{"formula": "tetragonal Au2Cu9Ge", "sg": "P4/mmm", "xc": "DFT (r2SCAN)", "product of resistivity and electron mean free path along the least favourable axis [×10⁻¹⁶ Ω m²]": 9.25}